Computed values

| Compound | Space group | Method | Result |
|---|---|---|---|
| Na2ZnAc2S5 (sodium zinc actinium sulfide) | P3m1 | r2SCAN+rVV10 | average volume per atom 26 Å3/atom |
| GdNiAs | P63/mmc | DFT (PBE) | formation energy from the elements -1.1 eV atom⁻¹ |
| La-Pd-In compound LaPd2In | P6_3/mmc | DFT (r2SCAN) | shear modulus μ 31 GPa; modulus of elasticity 83 GPa |
| NiSi2P3 | Imm2 | DFT (PBE) | crystal density 3.29 g/cm³; energy relative to the most stable decomposition products 4 meV atom⁻¹; cohesive energy (E_coh) 4.34 eV atom⁻¹; DOS at E_F 0.23 per eV per atom |
| K2Te3 (potassium telluride) | Cmc2_1 | hybrid DFT (HSE06) | calculated E_g (direct) 1.12 eV |
| KPd2Te3 (potassium palladium telluride) | R-3m | DFT (r2SCAN) | formation energy from the elements -0.6 eV atom⁻¹ |
| K2LiFeCl6 (potassium lithium iron chloride) | I4/mcm | r2SCAN+U+rVV10 | magnetic moment per atom 0.0 Bohr magnetons per atom |
| YCuOS | P4/nmm | r2SCANh | calculated E_g (direct) 2.67 eV; crystal density 5.49 g/cm³; energy relative to the most stable decomposition products 24 meV atom⁻¹ |